Simulation summary

Calculations on the initial uptake of tetrakis(ethylmethylamido)hafnium after the inhibitor acetylacetone (enol) (100 Pa; a layer with a one-molecule gap in each cell wherever it stays) on clean W(110) compared with amorphous SiO2 with an OH density of 4.1 nm⁻² (precursor at 10 Pa) with transition-state theory on optB88-vdW//r2SCAN+rVV10 (no better than guessing on published processes) (remark: r2SCAN+rVV10 missed its lab check on sticking probabilities; first steps on ideal surfaces, not a film's selectivity; one patch of a glass that a learned potential made; the slab has a lower form; this approach missed its lab check on selectivity; uptake on SiO2 may be too high; uptake on W(110) is rough) yield a log10 of the W(110)/SiO2 uptake rate ratio at 150 °C of -4.3, a log10 of the W(110)/SiO2 uptake rate ratio at 250 °C of -5.6 and a log10 of the W(110)/SiO2 uptake rate ratio at 350 °C of -6.5.